Simulation summary

[r2SCAN] Bi₃SnO₇ in #20: DOS effective mass m_d* of the conduction band = 5.8 m_e, CB effective density of states at 300 K = 3.5e+20 cm^-3, energy offset of the next same-spin conduction band = 0.00 eV, hole mass = 4.9 m_e, hole density-of-states effective mass = 7.2 m_e, effective density of states for holes at T = 300 K = 4.8e+20 cm^-3